Within PBE, AuIn in Pm-3m is found to have a DOS within ~0.2 eV of E_F of 0.433 states/eV per atom and an E − E(P4/mmm) of -3.68 meV per atom.
Within PBEsol, Pt6BiSb in I4mm (remark: doubtful) is found to have a DOS within ~0.2 eV of E_F of 0.245 states/eV per atom.
Within PW91, NbV2MoO6 in R3 (remark: doubtful) is found to have a DOS within ~0.2 eV of E_F of 0.484 states/eV per atom, a spin polarization P close to the Fermi level of -10.19 % and a maximum local spin moment of 1.495 μ_B.
Cd2CrO4 in I4/mmm (at 5 gigapascals) was studied in PBE, where its DOS within ~0.2 eV of E_F equals 0.320 states/eV per atom, its spin polarization P close to the Fermi level equals 86.63 % and its maximum local spin moment equals 1.795 μ_B.
ZrTiN in Cmmm was studied in LDA, where its DOS within ~0.2 eV of E_F equals 0.559 states/eV per atom.
Within r2SCAN, Hf2ZrCN2 in P-3m1 (+3% uniaxial deformation along [0001]) is found to have a DOS within ~0.2 eV of E_F of 0.260 states/eV per atom, a total energy per atom referenced to zero strain of 13.32 meV per atom and a σ_uniaxial (tensile > 0) of 11.81 GPa.
Within LAK, Zr2SeS in Imm2 is found to have a DOS within ~0.2 eV of E_F of 0.072 states/eV per atom.
Within PBEsol, AuCu in P63/mmc is found to have a DOS within ~0.2 eV of E_F of 0.266 states/eV per atom.